## CdCaBr$_{4}$ (No. 10)
PBE+D3(BJ) results
mean bond length between the Br site and its 3 nearest neighbours: 2.847 Å